Computed values

Within r²SCAN+rVV10, the (01-1) face of C7H8CuIN2O (P-1, No. 2) (terminated by H (out of OH2), with OH (out of OH2) and CH beneath) is found to have a surface energy σ of 0.13 J/m^2.